bimolecular gas-phase abstraction step CH₃ + ZrCl₄ → CH₃Cl + ZrCl₃ by PW6B95-D3(BJ)//ωB97X-D3(BJ) (remark: the same calculation in ωB97M-V missed its lab check on activation energies; the saddle lies below the separated products) → activation enthalpy at 298 K relative to the separated reactants on the doublet surface 80.1 kJ/mol
C₂H₂ adsorbed on the Ir(111)(2×2)-O surface with O in fcc hollows at 1/4 ML, molecularly adsorbed at 0.98 per nm² by r²SCAN+rVV10 (remark: a bond of the surface opens) → change in surface work function due to the adsorbate -0.56 eV
low-quartz SiO₂ (0001) surface covered with geminal silanols at 9.7 OH groups per nm², etch step (*O)2SiF2 + SF4(g) → (*O)SiF3 + *OSF3 (SF4 breaking the Si-O back bond), lateral cell size: 1.44 nm² by r²SCAN+rVV10 → ΔE_ZPE, adsorbed reactant to TS 0.01 eV, zero-point energy correction to the TS energy with respect to the isolated reactants 0.03 eV, ZPE correction to E_ads (before reaction) 0.02 eV, zero-point energy correction to the reaction energy relative to the separated reactants 0.04 eV
YIr2Si2 (P4/nmm), r2SCAN structure by HSE06 + Boltzmann transport with a constant mean free path (remark: not checked against measurements) → orbital MR (B ⊥ I, Bλ = 100 T nm, three-axis average) 2.0 %, orbital MR (B ⊥ I, Bλ = 1000 T nm, three-axis average) 57 %, longitudinal orbital MR (three-axis average, field × mean free path = 100 T nm) 0.65 %, longitudinal orbital MR (three-axis average, field × mean free path = 1000 T nm) 10 %
reaction RhCp(CO)2(g) + 1/2 H2(g) → Rh(s) + CpH(g) + 2 CO(g) by RPBE//rev-vdW-DF2 (remark: this method missed its lab check, putting depositions too far uphill) → electronic energy of reaction 1.35 eV, reaction free energy at 200 °C with each gas at 1 bar 0.25 eV, reaction free energy at 300 °C with each gas at 1 bar 0.03 eV, reaction free energy at 400 °C with each gas at 1 bar -0.18 eV
stepped Ru(10-15) with one top-plane Ru atom replaced by Mo by rev-vdW-DF2 (remark: this method missed its lab check on pure metals) → E_sub (Mo replacing Ru, solid Mo and Ru as references) -0.24 eV, segregation energy E_seg with respect to the same type of site at a depth of 3.9 Å (negative if this site is favoured) 0.12 eV
bare RuAl(110), surface Ru atom (bonded to 6 Al and 4 Ru, and to Cl of the adsorbate; level with the adsorbate-free surface's top heavy atom; one of 2 alike) beside reacted NbCl5 (split into Cl3Nb (on Al and Ru) and 2 × Cl (on Al and Ru)), coverage 1.00 per nm² by r²SCAN ΔSCF on r²SCAN+rVV10 geometries (remark: its lab check passed, but had no case like this; other products may be lower) → XPS chemical shift of Ru 3d5/2 from the substrate component 0.00 eV, initial-state Ru 3d5/2 chemical shift referenced to the substrate signal 0.09 eV, final-state term of ΔEB(Ru 3d5/2) relative to the substrate peak -0.09 eV
AlN(0001), with OH on three in four of the top Al atoms and H2O on the rest, band of the Al-O stretch of OH2 bonded to Al (mixed with the motion of the slab's own bonds; 2 modes per cell), 1.0 nm² cell by r²SCAN+rVV10 (remark: the slab has an unscreened polarization field; noisy force constants) → harmonic wavenumber of the lowest mode in the band 599 cm⁻¹, harmonic wave number of the uppermost mode in the band 608 cm⁻¹